Simulation summary

orthorhombic Mg-In-Bi compound MgIn₄Bi₂ (#65) was studied in r²SCAN+rVV10, where its V/N equals 28.0 A^3/atom.
Within r²SCAN, Tl3Np2TiS6 (C2/m) is found to have a hull distance of 43 meV per atom, a cohesive energy per atom of 4.50 eV per atom, a theoretical density of 7.17 g/cm3 and a formation energy E_f calculated with spin–orbit coupling (SOC) of -1.322 eV per atom.